Computed values

According to r2SCAN, Ru₂PdPtO₈ (Immm) (remark: doubtful: the cell and its end members may not have kept one structure) has an enthalpy of mixing ΔH_mix from the Cmmm end members RuPdO₄ and RuPtO₄ of 6.898 meV/atom.